First-principles data

| Compound | Case | Functional | Ir 4f7/2 binding energy (referenced to the Fermi level, calibrated to one measured line) [eV] | Ir 4f7/2 BE shift from the substrate signal [eV] |
|---|---|---|---|---|
| Ir(111) with one fcc-bound O atom per four top-layer Ir atoms (2×2 periodicity) | surface Ir atom (bonded to O and 9 Ir, and to O of the adsorbate; 1.1 Å below the adsorbate-free surface's top heavy atom; one of 2 alike) beside intact adsorbed O2, coverage 0.98 × 10¹⁴ cm⁻² | PBEsol ΔSCF on r2SCAN+rVV10 geometries | 60.99 | 0.18 |